DFT results

| Compound | Space group | Method | Remark | E_f [eV atom⁻¹] |
|---|---|---|---|---|
| tetragonal MgHf₄Zr₅ | No. 123 | r2SCAN+rVV10+SOC | doubtful: it includes the strain energy of another functional's geometry | 0.0 |
| tetragonal ThZn₄ | No. 139 | r2SCAN+SOC | - | -0.3 |
| Co2Pt3Cu3 | R3m | GAM | doubtful: it includes the strain energy of another functional's geometry | 0.1 |
| tetragonal Ti₃Fe₂Pd | No. 123 | MACE-MPA-0 (machine-learned potential) | - | -0.4 |